We ran HISS on a Ni atom occupying an Al lattice site in Ag7Al (space group P4/mmm) (substitution level 1/4) and found that its D(E) averaged from about 0.4 eV below to about 0.4 eV above EF is 0.258 states/eV per atom.

We ran r²SCAN+rVV10 on Se substituting for Cl in BaVO3Cl (space group Pnma) (1 in 8) (remark: doubtful: it includes the strain energy of another functional's geometry) and found that its ΔE_sub is 3.6 eV.